Computed values

DFT (PBE) gives neutral Hᵢ in ordered W₀.₅Mo₀.₅ (Cmmm) (32-atom supercell, Mo-rich conditions) a defect formation energy of 0.71 eV.

DFT (PBEsol) predicts that neutral V_Ni in PdNi (P6̄m2) (36-atom supercell, Ni-rich conditions) has a defect formation energy of 1.09 eV.

SevenNet-l3i5 (machine-learned potential) gives a neutral H interstitial in beta-Ge3N4 (P63/m) (28-atom cell, Ge-rich) a defect formation energy of 0.71 eV.

r2SCAN meta-GGA gives a neutral La-on-Pd antisite in LaPd2Ge2 (I4/mmm) (25-atom cell, from the pure elements) a defect formation energy of 1.53 eV.

SevenNet-0 (machine-learned potential) predicts that neutral V_N (site 2 of 2) in Zr₅CN₄ (C2/m) (30-atom supercell, elemental reference states) has a defect formation energy of 3.23 eV.

PET-OMat-S (machine-learned potential) predicts that neutral V_Ge in stannite copper zinc germanium sulfide (I4̄2m) (32-atom supercell, elemental reference states) has a defect formation energy of 3.10 eV.

r2SCAN meta-GGA gives neutral V_Pd in palladium(II) selenide (PdSe) (P3̄m1) (36-atom supercell, Se-rich conditions) a defect formation energy of -0.24 eV.

PET-OMAD-S (machine-learned potential) gives neutral Moᵢ in Mo₃ReS₆Se₂ (Cm) (24-atom supercell, elemental reference states) (remark: doubtful: it includes the strain energy of another functional's geometry) a defect formation energy of 1.09 eV.